Simulation summary

Task: estimate the rVV10 result for a Gd dopant on a Mo site in 2H-MoS2 (1 in 8).
Answer: calculated gap between filled and empty levels 0.000 eV

Q: What does WC give for a neutral Al monovacancy in Ta2Ir2AlSb (Fdd2) (24-atom cell)?
A: The calculated gap between filled and empty levels is 0.000 eV.